Simulation summary

formula  system  method  remark  transition level above valence band of orthorhombic HfO2 (+5/+3) [eV]
O vacancy with added N near the interface of orthorhombic HfO2(100) on amorphous SiO2  0.7 Å into the orthorhombic HfO2 from interface 1  HISS  one site in one model; the defect moves or rebonds away from this site; includes a wider rearrangement of the stack; its depth differs with its charge; the same calculation in HSE06 missed its lab check  2.28